DFT results

r²SCAN+rVV10//rev-vdW-DF2 predicts that Ti(HBr)(NH2)Br3 on N/Ti-terminated TiN(100) (remark: the same calculation in rev-vdW-DF2 missed its lab check; a bond is so stretched that an adsorbate may be little more than its pieces; some starts fell apart, so it may be short-lived) has an energy of formation from Ti(s), HBr(g), NH3(g) and H2(g) of -9.10 eV.
HISS predicts that O_i in amorphous InGaZnO4 generated with a cooling rate of 270 K/ps (at a site where it rests at charge 0 as a peroxide ion, with O bonded to Ga at 2.05 Å, and O bonded to Zn at 1.98 Å, In at 2.28 Å, In at 2.29 Å, Fermi level at the conduction band minimum, against ½O2) (remark: a learned potential made the glass; not checked against measurements, and a related check on crystals missed; a single hole may be bound too weakly; one site in one model; includes a lasting rearrangement of the glass; a lower form of another sort isn't counted) has a defect formation energy E^f[X^q] for q = -1 of 0.10 eV.
DFT-HSE06 gives the N-for-O substitution in amorphous In-Zn oxide with 1 In to every 5 Zn (oxygen position formerly bound to four zinc atoms at 1.94, 1.94, 2.03 and 2.14 Å, Fermi level at the bottom of the conduction band, relative to half a molecule each of N2 and O2) (remark: a learned potential made the glass; not checked against measurements, and a related check on crystals missed; one site in one model) a defect formation energy E^f[X^q] for q = +1 of 5.71 eV and a defect formation energy E^f[X^q] for q = -1 of 4.45 eV.
r²SCAN+rVV10//rev-vdW-DF2 predicts that O adatom on Rh(111) precovered with 5.1 O atoms per nm² (slab cell with a surface area of 1.57 nm²) (remark: the same calculation in rev-vdW-DF2 missed its lab check on clean surfaces; the slab's lower magnetic state isn't used) has a formation energy ΔEf with respect to gaseous H2O and H2 of 0.70 eV.
optB88-vdW//rev-vdW-DF2 predicts that acac adsorbed on Ir(111) (acac: acetylacetonate) (remark: the same calculation in rev-vdW-DF2 missed its lab check) has a formation energy referenced to gas-phase CH4, H2O and H2 of 4.10 eV.
optB88-vdW//rev-vdW-DF2 predicts that Mo(CH2CHCH2)Cp adsorbed on Mo(321) (remark: the same calculation in rev-vdW-DF2 missed its lab check) has a reaction energy of formation from solid molybdenum, gaseous CH4 and gaseous H2 of 5.16 eV.
rev-vdW-DF2 predicts that NH2NH adsorbed on Ru(0001) precovered with 1.9 acac per nm² (1.59 nm² cell, acac: acetylacetonate) (remark: this method missed its lab check on clean surfaces) has a formation energy ΔEf with respect to gaseous NH3 and H2 of 0.22 eV.
rev-vdW-DF2 gives CH3C on Co/Si-terminated CoSi(100) (remark: this method missed its lab check) a formation energy ΔEf with respect to gaseous CH4 and H2 of 1.81 eV.
optB88-vdW//rev-vdW-DF2 gives Al(C2H5)(EtCp) adsorbed on Al/Co-terminated CoAl(110) (remark: the same calculation in rev-vdW-DF2 missed its lab check; the program warned about an electronic state) a reaction energy of formation from solid aluminum, gaseous CH4 and gaseous H2 of 5.36 eV.
HSE06 (relaxed in HSE06) gives an interstitial O2 molecule in amorphous In-Zn oxide (In:Zn = 1:2) (at a site beside a void where it rests at charge 0 as a triplet O2 molecule, with O bonded to In at 2.38 Å, and O bonded to In at 2.57 Å, Fermi level at the conduction band minimum, against O2 gas) (remark: a learned potential made the glass; not checked against measurements, and a related check on crystals missed; without dispersion; one site in one model) a defect formation energy E^f[X^q] for q = 0 of 1.43 eV, a defect formation energy E^f[X^q] for q = -1 of 0.48 eV and a defect formation energy E^f[X^q] for q = -2 of 0.48 eV.
DD-PBE0 gives the N-for-O substitution in amorphous In-Ga oxide with 1 In to every 2 Ga (O site originally coordinated by Ga (1.84 Å) and two In (2.11, 2.19 Å), EF at the CBM, referenced to ½N2 and ½O2) (remark: a learned potential made the glass; not checked against measurements, and a related check on crystals missed; one site in one model; includes a lasting rearrangement of the glass) a defect formation energy E^f[X^q] for q = +1 of 5.81 eV.
optB88-vdW//rev-vdW-DF2 predicts that CH3C(CH2)NCHCNC adsorbate on Ni-terminated δ-Ni2Si(100) (lattice axes b < a < c) (remark: the same calculation in rev-vdW-DF2 missed its lab check) has a formation energy referenced to gas-phase CH4, NH3 and H2 of 7.88 eV.
HSE06 (relaxed in HSE06) gives a single Cl-for-O substitution in an amorphous oxide with cation composition In:Ga:Zn = 3:2:1 (O site originally coordinated by Zn (2.01 Å) and two In (2.04, 2.10 Å), EF at the CBM, referenced to ½Cl2 and ½O2) (remark: a learned potential made the glass; not checked against measurements; one site in one model) a defect formation energy E^f[X^q] for q = +1 of 1.02 eV.
rev-vdW-DF2 gives CH2C(CH2)NC on Ni/Si-terminated NiSi(111) (remark: this method missed its lab check) a formation energy referenced to gas-phase CH4, NH3 and H2 of 4.68 eV.
DD-PBE0 gives interstitial O in amorphous In-Ga-Zn oxide (In:Ga:Zn = 4:1:1) (at a site where it rests at charge 0 as a peroxide ion, with O bonded to In at 2.22 Å, In at 2.30 Å, In at 2.30 Å, and O bonded to In at 2.16 Å, In at 2.17 Å, Fermi level at the conduction band minimum, against ½O2) (remark: a learned potential made the glass; not checked against measurements, and a related check on crystals missed; one site in one model; includes a lasting rearrangement of the glass) a defect formation energy E^f[X^q] for q = 0 of 0.59 eV and a defect formation energy E^f[X^q] for q = -2 of -1.21 eV.
DFT-r2SCAN gives interstitial O near the a-SiO2/a-InGaZnO4 interface (z = 1.6 Å into a-SiO2 (z = 0 at interface 2), nearest bonded atoms 2 O at q = +2 and 2 Si at q = -2, εF = ε_VBM of a-InGaZnO4, μ set by molecular O2) (remark: one site in one model; not converged with the cell's size; not checked against measurements) an E^f (q = 0) of 1.26 eV.
HISS gives the Cl-for-O substitution in amorphous In-Ga oxide with 3 In to every 1 Ga (O site with d(O–Ga) = 1.93 Å and d(O–In) = 2.14, 2.16, 2.27 Å in the defect-free cell, εF at CBM, μ = ½E(Cl2) and ½E(O2)) (remark: a learned potential made the glass; not checked against measurements; one site in one model) a defect formation energy E^f[X^q] for q = +1 of 2.64 eV.
DFT-HSE06 gives H interstitial in amorphous In-Ga-Zn-O (In:Ga:Zn = 1:1:2) (mean over 7 sites with 1 Ga + 1 Zn around the site, Fermi level at the conduction band minimum, against ½H2) (remark: a learned potential made the glass; not checked against measurements) an E_f (q = -1, hydride only at q = -1) of 1.07 eV.
r²SCAN+rVV10//rev-vdW-DF2 predicts that Ta(CH3O)4 on Al-terminated Al3Ta(110) (remark: the same calculation in rev-vdW-DF2 missed its lab check) has an energy of formation from Ta(s), CH4(g), H2O(g) and H2(g) of -1.06 eV.
DFT-r2SCAN predicts that a single F-for-O substitution in an amorphous oxide with cation composition In:Ga:Zn = 2:1:1 (O site, originally CN = 3 with r(O–In) = 2.02, 2.06, 2.12 Å, EC − EF = 0, w.r.t. ½F2 and ½O2) (remark: a learned potential made the glass; not checked against measurements; one site in one model) has a defect formation energy E^f[X^q] for q = +1 of -1.62 eV.
DD-PBE0 gives two H sitting in one O vacancy of amorphous Ga-Zn oxide having Ga:Zn = 1:1 (averaged over sites, Fermi level at EC, chemical potentials from ½O2 and ½H2) (remark: a learned potential made the glass; not checked against measurements) a defect formation energy E^f[X^q] for q = +2 of 5.17 eV and a defect formation energy E^f[X^q] for q = 0 of 4.06 eV.
optB88-vdW//rev-vdW-DF2 gives SiH2I adsorbed on Si/Ti-terminated C54-TiSi2(131) (axes a < b < c) (remark: the same calculation in rev-vdW-DF2 missed its lab check) a formation energy referenced to gas-phase SiH4, HI and H2 of -2.58 eV.
optB88-vdW//rev-vdW-DF2 predicts that CH3C on Si-terminated CoSi2(111) (remark: the same calculation in rev-vdW-DF2 missed its lab check) has a formation energy ΔEf with respect to gaseous CH4 and H2 of 2.40 eV.
RPBE//rev-vdW-DF2 predicts that CH3N(CH3)CH2CHN(CH3)CH3 on Al/Ni-terminated NiAl(110) (remark: the same calculation in rev-vdW-DF2 missed its lab check) has a formation energy referenced to gas-phase CH4, NH3 and H2 of 7.97 eV.